compound & space group & functional & average DOS within approximately ±0.2 eV of the Fermi level [states/eV per atom] & average Fermi velocity [10⁵ m/s] \\
\hline
PtSTe & P3m1 & DFT (PBE) & 0.245 & 4.938 \\